ZnNi2Sc [P4/mmm], neutral Sc vacancy, periodic cell with 32 atoms by DFT-HSE06 -> electronic density of states near the Fermi level (within about 0.4 eV) 0.308 states/eV per atom
Al6Co11ZnSi12 [P31m] by DFT-r2SCAN -> electronic density of states near the Fermi level (within about 0.4 eV) 0.228 states/eV per atom
AgIrRu6 [P4/mmm] by r²SCAN+SOC -> electronic density of states near the Fermi level (within about 0.4 eV) 1.136 states/eV per atom
Zr3ScO [R-3m], substitutional Hf on the Zr site, 1 out of 21 by DFT-PBEsol -> electronic density of states near the Fermi level (within about 0.4 eV) 0.963 states/eV per atom
Cu3BaO4 [Cmmm], substitutional Bi on the Cu site (site 1 of 2), Bi doping level: 16.7% by vdW-DF-C09 -> electronic density of states near the Fermi level (within about 0.4 eV) 0.369 states/eV per atom, spin polarization near EF -0.80 %, total magnetic moment per cell 0.130 μ_B, largest local magnetic moment (spin contribution) 0.022 μ_B
Zr2BTe [P63/mmc], Br substituting for Te, 25% Br by DFT-r2SCAN -> electronic density of states near the Fermi level (within about 0.4 eV) 0.391 states/eV per atom
In2ZnIr [P63/mmc], neutral Ir-on-In antisite defect, periodic cell with 32 atoms by DFT-HSE06 -> electronic density of states near the Fermi level (within about 0.4 eV) 0.255 states/eV per atom
MnPdNiAu [I-4m2], Ag substituting for Ni, 1 in 8 by mBEEF (remark: doubtful) -> electronic density of states near the Fermi level (within about 0.4 eV) 0.487 states/eV per atom, spin polarization near EF -1.52 %, largest local magnetic moment (spin contribution) 4.134 μ_B
Ni6IrCa3B2 [C2/m], substitutional Ga on the B site, 1 out of 6 by DFT-PBEsol -> electronic density of states near the Fermi level (within about 0.4 eV) 0.573 states/eV per atom
TiS [P63/mmc] by r²SCAN+SOC -> electronic density of states near the Fermi level (within about 0.4 eV) 0.612 states/eV per atom
Ga4PdIr3Y2 [C222], substitutional Ru on the Ir site (4-fold site), 1 out of 9 by DFT-HSE06 -> electronic density of states near the Fermi level (within about 0.4 eV) 0.419 states/eV per atom
Ti3Ta5C8 [C222], neutral C vacancy (site 3 of 3), periodic cell with 32 atoms by r²SCAN+SOC -> electronic density of states near the Fermi level (within about 0.4 eV) 0.289 states/eV per atom